Within r²SCAN, Ta6 W1 (space group C2/m) is found to have a states at the Fermi level per eV per atom of its element (Ta 5d) of 0.92 and a states at the Fermi level per eV per atom of its element (W 5d) of 0.64.